DFT results

Calculations on ordered Hf₀.₅Zr₀.₂₅Ti₀.₂₅S₂ (P2/m, #10) ((001) plane strained biaxially by -2%) with PBE+D3(BJ) yield a longest S bond length in the first coordination shell of 2.530 Å and an out-of-plane strain ε_⊥ for the (001) orientation of 0.690 %.